Computed values

| Formula | Symmetry | System | Method | Remark | Substitution energy [eV] |
|---|---|---|---|---|---|
| tetragonal La8Ge5Bi | I-4, #82 | Si_Ge (site 1 of 2), sublattice concentration 1/10 | DFT-HSE06 | - | 0.45 |
| FeSi-type ruthenium monosilicide | P213, #198 | Pt_Si, sublattice concentration 1/16 | DFT-PBEsol | - | 3.01 |
| trigonal ordered WSSe0.5Te0.5 | P3m1, #156 | Bi_Te (site 2 of 2), sublattice concentration 1/6 | rVV10 | - | 1.03 |
| monoclinic Sn3Pb3SeTe5 | P2/m, #10 | Bi_Pb (next to 6 Te), sublattice concentration 1/6 | MACE-MPA-0 (machine-learned potential) | - | 0.42 |
| ThCr2Si2-type Co2NpSi2 | - | Ge_Si, sublattice concentration 1/10 | DFT-PBEsol | not the ground state | 0.64 |
| cubic InFe7N2 | Fm-3m, #225 | Zn_In, sublattice concentration 1/4 | DFT-r2SCAN | - | -0.63 |
| tetragonal Bi2Ag2O2SSe | P4mm, #99 | P_S, sublattice concentration 1/4 | HSE06+D3(BJ) | doubtful: it includes the strain energy of another functional's geometry | 2.26 |
| Nb5Se4 | I4/m | Ca substituting for Nb (12-fold site), 1 in 15 | DFT (LDA) | doubtful: it includes the strain energy of another functional's geometry | 1.33 |
| cubic MgBa3O | Pm-3m, #221 | Sn_Mg, sublattice concentration 1/8 | DFT-PBEsol | - | -1.92 |
| orthorhombic RbTe | Pbam, #55 | Sr_Rb, sublattice concentration 1/16 | r2SCAN+D4 | - | -0.30 |
| Sc3NO3 | P21/m | H substituting for O (site 3 of 3), 1 in 12 | DFT (LDA) | doubtful: it includes the strain energy of another functional's geometry | 5.38 |
| cubic IrGe2 | Fm-3m, #225 | Ga_Ge, sublattice concentration 1/16 | r2SCAN+SOC | - | -0.23 |
| FeCo4Ni3B4 | Amm2 | Ru substituting for Co (next to 4 B, 2 Co and 9 Ni), 1 in 12 | DFT-PBEsol | doubtful | 0.72 |
| tetragonal PtBaSi3 | I4mm, #107 | Ag_Pt, sublattice concentration 1/5 | DFT-HSE06 | doubtful: it includes the strain energy of another functional's geometry | 2.36 |
| Ti2AlC MAX phase | P63/mmc | Bi substituting for Ti, 1 in 16 | DFT-PBEsol | - | 5.06 |
| rhombohedral InSc3O | R-3m, #166 | N_O, sublattice concentration 1/7 | MACE-MPA-0 (machine-learned potential) | - | 1.93 |